Calculated properties

Crystal; System; Method; Remark; Result
interstitial H in the near-interface region of the SiO2/GaN(1-100) system; depth 1.3 Å in GaN from interface 2, N-bonded (1) at charge +1, Ga-bonded (3) at charge -1; HISS; "one site in one model; a metastable level in HSE06; the H stays a proton, with its electrons on the stack's own atoms; the same calculation in HSE06 missed its lab check"; defect transition level (+1/0) above EV of GaN 3.59 eV
near-interface Si dangling bond (3 × N back bonds) with SH added, Si3N4 on polar GaN faces; interface 2 between GaN (N face, (000-1)) and amorphous Si3N4, 1.0 Å into the Si3N4; TASK; "one site in one model; one charge is only metastable; the glass itself may hold the carrier; a lower structure may be missing; the passivant also bonds to other atoms; the passivant doesn't stay bonded at the defect; the defect moves or rebonds away from this site; the same calculation in HSE06 missed its lab check"; "defect transition level (+4/+2) above EV of GaN 0.38 eV; defect transition level (+3/+2) above EV of GaN 0.02 eV"